PET-OMat-S (machine-learned potential) gives VNb2TaC4 (#156) a volume of 12 Å³ per atom.
DFT (PBEsol) gives LiSn2I5 (C2) (+1% uniaxial strain along [100]) a volume of 38 Å³ per atom.